compound & symmetry & case & functional & ε$_⊥$ (normal to the (11$\bar{2}$0) plane) [%] \\
\hline
Ga$_4$P$_3$As & P3m1, trigonal & +0.5% isotropic strain within the (11$\bar{2}$0) plane & r2SCAN & -0.250 \\